Calculated properties

crystal & symmetry & method & surface energy σ [J/m2] \\
\hline
ordered Mg0.5Cd0.5SnAs2 (211) & I-4 & DFT (r2SCAN) & 0.69 \\